## CaO₁₂Pd₃Rh₄ (Im3̄)
r2SCAN meta-GGA results
N(E_F): 0.56 per eV per atom

## Rh₂RuTa₃ (Imma)
r2SCAN meta-GGA results
N(E_F): 0.84 per eV per atom

## CaIrMnSi₂ (I4̄m2)
r2SCAN meta-GGA results
N(E_F): 0.28 per eV per atom

## Ga₂OY₆ (P2₁/c)
r2SCAN meta-GGA results
N(E_F): 0.41 per eV per atom